Simulation summary

Compound; System; Method; Remark; Activation energy from the adsorbed state [eV]; Relative energy of the transition state (zero = separated reactants) [eV]; Backward barrier from the adsorbed products [eV]; Overall reaction barrier, maximum energy rise from any state to a subsequent state, including product desorption [eV]
alpha-cristobalite SiO2 (101) surface, single silanol coverage 4.9 /nm²; "reaction O-Co(iPr-amd)* + NH3 → O-Co(NH2)* + HiPr-amd (co-reactant's ligand exchange; following O-H* + Co(iPr-amd)2 → O-Co(iPr-amd)* + HiPr-amd; the grafted Co is bonded to one O and one OH of the surface; iPr-amd = N,N'-diisopropylacetamidinato), 1.63 nm² cell"; RPBE//r2SCAN+rVV10; "r2SCAN+rVV10 missed its lab check on barriers; a barrierless path may exist; the reference surface isn't in its lowest form; the reference surface relaxed to a lower form"; 0.65; 0.13; 0.18; 0.65